Computed values

IrHf3 [I-42m, no. 121] | a search for other structures (r²SCAN+rVV10, from learned potentials' guesses) | energy difference E(lowest other structure found) − E(crystal): 36 meV per atom